First-principles data

| Compound | Space group | Method | Total magnetic moment per atom [μB/atom] |
|---|---|---|---|
| Be15Cu2Ti2 | R-3m | DFT-r2SCAN | 0.00 |